First-principles data

Within r2SCAN, triclinic Au1 Cu1 In2 Pd6 (space group No. 2) (SL with (m, n) = (2, 2)) is found to have a formation energy of -0.39 eV/atom.
cubic Al2 Ni1 (space group No. 225) was studied in SCAN (remark: doubtful: it includes the strain energy of another functional's geometry), where its formation energy equals -0.52 eV/atom.
Cu3Ag3In2 (space group R-3m) (1 + 1 superlattice) was studied in PBEsol, where its formation energy equals 0.04 eV/atom.
Within SCAN, tetragonal As1 Nb1 Sn1 (space group No. 129) (remark: doubtful: it includes the strain energy of another functional's geometry) is found to have a formation energy of -0.16 eV/atom.
tetragonal Cr2 V1 (space group No. 139) was studied in PET-OMat-S (machine-learned potential), where its formation energy equals -0.08 eV/atom.
tetragonal Co3 Pt1 (space group No. 123) was studied in PBEsol, where its formation energy equals 0.00 eV/atom.
Hf2Nb2C2SeS (space group P-6m2) (1 + 1 superlattice) was studied in WC (remark: doubtful: it includes the strain energy of another functional's geometry), where its formation energy equals -1.10 eV/atom.
monoclinic Ca2 Cd1 S2 Se2 Zn1 (space group No. 6) (SL with (m, n) = (2, 2)) was studied in PET-MAD-S 1.6+D3(BJ) (machine-learned potential), where its formation energy equals -1.43 eV/atom.
Within HSE06, tetragonal As2 Nb2 Si1 Sn1 (space group No. 115) (SL with (m, n) = (1, 1)) (remark: doubtful: it includes the strain energy of another functional's geometry) is found to have a formation energy of -0.42 eV/atom.
Within HSE06, orthorhombic Co1 Ge2 Ni1 Zr2 (space group No. 26) (SL with (m, n) = (1, 1)) is found to have a formation energy of -0.71 eV/atom.
monoclinic Ge1 Sb1 Ti6 (space group No. 12) (SL with (m, n) = (2, 2)) was studied in OFR2 (remark: doubtful: it includes the strain energy of another functional's geometry), where its formation energy equals -0.40 eV/atom.
Within LDA, orthorhombic Mn1 Ta5 (space group No. 65) (remark: doubtful: it includes the strain energy of another functional's geometry) is found to have a formation energy of 0.00 eV/atom.
Within HSE06, monoclinic Ni1 Pd2 Pt1 Si2 (space group No. 11) (SL with (m, n) = (2, 2)) is found to have a formation energy of -0.80 eV/atom.
Ta4V2FeRu (space group P4/mmm) (1 + 1 superlattice) was studied in PET-OMat-S (machine-learned potential), where its formation energy equals -0.21 eV/atom.
monoclinic ordered Hf$_{0.5}$Ti$_{0.5}$Te$_{2}$ (space group No. 10) was studied in rev-vdW-DF2, where its formation energy equals -0.76 eV/atom.
trigonal Cr1 N1 V1 (space group No. 162) (SL with (m, n) = (2, 2)) was studied in HSE06, where its formation energy equals -0.33 eV/atom.